| formula | space group | case | functional | remark | work function [eV] |
|---|---|---|---|---|---|
| La₂SbSe | #166 | (11-20) slab, 4.4 Å thin film | r2SCAN+SOC | - | 2.76 |
| HfNiSi₃ | #65 | (010) slab, 10.1 Å thin film | r2SCAN+rVV10 | - | 5.49 |
| UBi₂ | #129 | (100) slab, 11.0 Å thin film | DFT-PBEsol | not the ground state | 3.93 |
| FePt₃Ni₄ | #71 | (010) slab, 3.7 Å thin film | DFT (LDA) | - | 5.24 |
| TiPdAu2 | Pmmn | (100) surface, 9.4 Å film | DFT-PBEsol | - | 4.92 |
| Ta₂NbW₃Mo₆ | #71 | (001) slab, 20.1 Å thin film | DFT-PBEsol | - | 4.64 |
| InGa₄Bi | - | (11-20) thin film, thickness of about 7 Å, with substitution of the outermost Ga by Ge | N12 | doubtful | 3.70 |
| Ti₄GeSi | #124 | (101) slab, 7.7 Å thin film | N12 | - | 3.36 |
| LuFe₄Ge₂ | - | (100) thin film, thickness of about 10 Å, with substitution of the outermost Ge by Pb | DFT-r2SCAN | doubtful | 4.39 |
| MgScHf | P4/nmm | (100) surface, 11.1 Å film | WC | - | 2.61 |
| ScIrGa | P-62m | (10-10) surface, 12.1 Å film | vdW-DF-C09 | - | 3.20 |
| TiOCl | Pmmn | sheet, 1 layer | DFT (LDA) | - | 5.47 |
| NiB | #141 | (110) slab, 5.2 Å thin film | DFT (LDA) | - | 5.56 |
| CoGe₂ | #140 | (101) slab, 7.5 Å thin film | DFT-r2SCAN | - | 4.71 |
| Sr₂Ir | - | (110) thin film, thickness of about 8 Å, with substitution of the outermost Ir by Pt | mBEEF | - | 2.72 |
| TaNbMnB₄ | #44 | (010) slab, 6.4 Å thin film | DFT-PBEsol | - | 4.83 |
| La₂CoSi | #160 | (11-20) slab, 4.0 Å thin film | DFT (LDA) | - | 3.29 |
| Pd₂Te | - | (001) thin film, ca. 12 Å thick | SCAN+rVV10 | - | 4.48 |
| Fe4CoPt3 | I4/mmm | (100) surface, 5.6 Å film | DFT-HSE06 | doubtful: the cells may be in different spin or electronic states, so their differences needn't come from the stated change | 4.67 |
| Mn₅Co | #65 | (100) slab, 3.5 Å thin film | DFT-HSE06 | - | 3.41 |
| Ba₂PdGa₂ | #12 | (001) slab, 10.6 Å thin film | DFT-r2SCAN | - | 2.42 |
| Zr₂NbSe₆ | - | Te incorporated on the Se sublattice (TeSe) (next to 1 Nb and 2 Zr) in a sheet, 1 in every 18 substituted | rev-vdW-DF2 | - | 5.15 |
| Mo2CoNi2Si4 | P-3m1 | (11-20) surface, 3.8 Å film | DFT-PBEsol | - | 4.70 |
| HfGe₂BiO₈ | - | (100) thin film, ca. 10 Å thick | DFT-r2SCAN | - | 6.95 |